{"formula": "Ba2SrTi3O9", "sg": "P-3m1", "xc": "LAK", "remark": "doubtful: it includes the strain energy of another functional's geometry", "energy of mixing from BaTiO3 and SrTiO3 in the Pm-3m structure [meV/atom]": 5.181}
{"formula": "BaSr2Ti3O9", "sg": "No. 164", "xc": "DFT-PBE", "remark": "doubtful: the cell and its end members may not have kept one structure", "energy of mixing from BaTiO3 and SrTiO3 in the Pm-3m structure [meV/atom]": 3.853}